DFT results

r2SCAN+rVV10 gives zirconium(0001)/O-ended delafossite-type PtCoO2(01−11) (remark: this method failed its lab check) a work of separation of 4.87 J/m2, a work of adhesion (limited to the metal's work of cohesion) of 3.90 J/m2 and an equilibrium contact angle of 0 °. r2SCAN+rVV10 predicts that the cubic nickel monoaluminide (110)/monoclinic barium bismuthate (10-1) interface (remark: this method failed a lab check: work of separation) has a work of separation of 2.66 J/m2. HSE06 hybrid DFT gives tetragonal AlInP2(001) [zincblende (100)] on tetragonal zinc tin phosphide (100), coincidence cell 3 (remark: not checked against measurements) a VBM of the film relative to the substrate of -0.30 eV and a CBM of the film relative to the substrate of 0.16 eV. r2SCAN meta-GGA predicts that Bi_Ge or Bi_Si at the SiO2/Si0.5Ge0.5(001) interface (1.62 x 10^14 cm^-2) (remark: an idealized interface; this method failed its lab check) has a segregation energy from bulk Si0.5Ge0.5 of -0.02 eV. r2SCAN+rVV10 with HSE06 band edges predicts that cubic copper tantalum sulfide (110) on orthorhombic calcium metaniobate (010) has a VBM of the film relative to the substrate of 3.14 eV and a CBM of the film relative to the substrate of 0.70 eV. r2SCAN+rVV10 with HSE06 band edges predicts that the orthorhombic ruthenium diboride (001)/tetragonal tellurium dioxide (101) interface (remark: this method failed a lab check: a barrier's change between two metals on one substrate) has an E_c − E_F at the interface of 2.04 eV and an E_F − E_v at the interface of 2.09 eV. r2SCAN+rVV10 with HSE06 band edges gives hexagonal lithium niobite (0001) on orthorhombic tantalum(V) nitride (001) a VBM of the film relative to the substrate of 1.15 eV and a CBM of the film relative to the substrate of 1.28 eV. r2SCAN+rVV10 predicts that CuAu(101)/bismite-type bismuth oxide (010) (remark: this method failed a lab check: a work of adhesion's change between two substrates) has a work of separation of 0.68 J/m2, a work of adhesion (limited to the metal's work of cohesion) of 0.68 J/m2 and an equilibrium contact angle of 121 °. When the interface of Si with Lu2O3 (amorphous) is measured, the conduction band offset is 2.1 eV (Lu2O3's edge is the higher, film, about 1 nm interfacial silicon oxide, internal photoemission) and the valence band offset is 2.6 eV (Si's edge is the higher, film, about 1 nm interfacial silicon oxide, internal photoemission). r2SCAN with hybrid band edges predicts that the lutetium oxide/silicon insulator-semiconductor interface (remark: a learned potential made the glass; this method failed its lab check) has a CBM of the insulator relative to the semiconductor of 1.777 eV and a VBM of the semiconductor relative to the insulator of 2.60 eV. r2SCAN+rVV10 gives the orthorhombic palladium diselenide (001)/hexagonal scandium oxysulfide (0001) interface a work of separation of 0.40 J/m2, a d_min (film–substrate) of 2.96 Å and an interface dipole (ID) of -0.14 eV. r2SCAN meta-GGA gives the Be0.9Ti0.1O0.94N0.1/gallium nitride insulator-semiconductor interface (remark: a learned potential made the glass) a dielectric layer mass density of 2.562 g/cc and a gate dielectric optical permittivity ε_opt of 3.159. r2SCAN+rVV10 predicts that hafnium(0001)/rock salt-type sodium fluoride (001) has an interface spacing of 2.48 Å.